Computed values

Compound & Case & Functional & Remark & IR band intensity per simulation cell (electric field along the surface normal) [km/mol] \\
\hline
Si(001)-(2×1):H surface (termination intact outside the sites involved) & band of the symmetric C-H stretch of CH3 bonded to Ge (one mode per cell) at the reacting site after the step SiH3CH3(g) → SiH3* + CH3* (at neighbouring atoms of two dimers in one row (bare Ge and bare Ge)), cell covering 2.4 square nanometres & rev-vdW-DF2 & not checked against measurements; the product may have lower forms & 2.7 \\
amorphous SiO2 with 4.1 OH per nm² & band of the Si-H stretch of SiH2 bonded to I and O (2 modes per cell) at the reacting site after the step O-H* + SiH2I2 → O-SiH2I* + HI, 1.5 nm² cell & r²SCAN+rVV10 & not checked against measurements; one small patch, and a learned potential made the glass; the product may have lower forms & 44 \\